According to DFT-PBEsol, Cd replacing Ga (Cd$_{\mathrm{Ga}}$) (site 3 of 4) in Ga$_{2}$AlP$_{3}$ in P3m1 (1-in-12 replacement) has a unit-cell parameter a of 3.867 Å, a c of 18.93 Å, a ⟨d⟩ from the doped site to its 4 NNs of 2.492 Å and a relative variation of the volume per atom of 1.013 %.